DFT results

* matlockite-type BaClF(100) surface, t_film = 11.1 Å: GGA-PBE surface energy γ 0.39 J m-2
* CGe2Si3(100) surface (Imm2), t_film = 5.4 Å: PET-MAD-S 1.6 (machine-learned potential) surface energy γ 1.23 J m-2
* C11b MoSi2(001) surface, t_film = 15.6 Å: GGA-PBEsol surface energy γ 2.62 J m-2
* TiNiGe2 (Pmn21), (100) surface, 5.8 Å film: MACE-MPA-0 (machine-learned potential) surface energy γ 1.21 J m-2
* chalcopyrite MgSiAs2 (I-42d), (110) surface, 6.3 Å film: r²SCAN+rVV10 (remark: doubtful: it includes the strain energy of another functional's geometry) surface energy γ 0.86 J m-2
* rutile HfO2 (P42/mnm), (001) surface, 14.6 Å film: vdW-DF-C09 (remark: doubtful: it includes the strain energy of another functional's geometry) surface energy γ 2.22 J m-2
* NbW(010) surface (Cmmm), t_film = 4.6 Å: PET-MAD-S 1.6 (machine-learned potential) surface energy γ 2.84 J m-2
* CrSi (P213), (001) surface, 11.4 Å film: r²SCAN (remark: doubtful: it includes the strain energy of another functional's geometry) surface energy γ 2.26 J m-2